First-principles data

| formula | space group | method | hole effective mass (harmonic mean over directions) [mₑ] |
|---|---|---|---|
| beta-PbO | Pbcm | DFT-LDA | 2.162 |